Computed values

Task: estimate the PBEsol result for triclinic intermetallic RuPt5Ag4Cu4 (space group No. 1).
Answer: average DOS within approximately ±0.4 eV of the Fermi level 0.639 states/eV per atom and ΔE_mix vs. C2/m Pt3Ag2Cu2 and C2/m Ru3Ag2Cu2 7.218 meV atom⁻¹

Task: estimate the AM05 result for Ga substituting for Zn (12-fold site) in Hf3Zn3N (space group Fd-3m) (1 in 12).
Answer: average DOS within approximately ±0.4 eV of the Fermi level 0.581 states/eV per atom